HISS gives a sheet of HPbOI (C2/m) (3 layers) a calculated smallest direct gap of 3.217 eV.
HLE17 gives Mo3V3B4 (C2) an average DOS within approximately ±0.4 eV of the Fermi level of 0.494 states/eV per atom.
r²SCAN predicts that the (001) surface of NbNi2 (I4/mmm) (7.8 Å film) has a workfunction of 5.08 eV.
HSE predicts that a neutral Fe antisite on the Al site (Fe_Al) in Al2Fe6B (P-62m) (calculated in a cell of 27 atoms) has an average DOS within approximately ±0.4 eV of the Fermi level of 0.301 states/eV per atom, a spin polarization around the Fermi energy of -50.64 %, a total spin moment ms of the cell of 49.86 μ_B and a highest spin magnetic moment among all atomic sites of 3.165 μ_B.
r²SCAN predicts that the (110) surface plane of VS (Pnma) (6.9 Å thick film) has an average DOS within approximately ±0.2 eV of the Fermi level of 0.882 states/eV per atom.
MACE-MPA-0 (machine-learned potential) gives Cu2MgSe2 (R-3m) a lowest zone-center optical phonon frequency (negative if imaginary) of 59.32 cm^-1.
GGA-PBEsol predicts that MgTa2Se3S (Pmn21) (remark: doubtful: the gap is so narrow that the bands may be inverted) has a hole effective mass (harmonic mean over directions) of 0.661 m₀.
GAM gives the (110) surface plane of ZnAg8Au2 (C2/m) (7.8 Å thick film) (remark: doubtful) an average DOS within approximately ±0.2 eV of the Fermi level of 0.291 states/eV per atom.
r²SCAN predicts that vanadium-site Fe (Fe_V) in VZrN2 (I4_1/amd) (1 of 8 replaced) (remark: not the ground state) has an energy of substitution of 1.81 eV.
r2SCAN+rVV10 gives the (11-20) surface plane of RhCoLa2O6 (R-3) (11.2 Å thick film) an E_vac − E_VBM of 5.13 eV.
GGA-PBEsol gives a neutral Ca self-interstitial (Ca_i) in Mg3Ca4 (R-3) (calculated in a cell of 28 atoms) an average DOS within approximately ±0.4 eV of the Fermi level of 0.899 states/eV per atom.
r²SCAN gives the (100) surface plane of Sn3ScMg2 (Cmmm) (4.5 Å thick film) (remark: doubtful) an average DOS within approximately ±0.2 eV of the Fermi level of 0.749 states/eV per atom.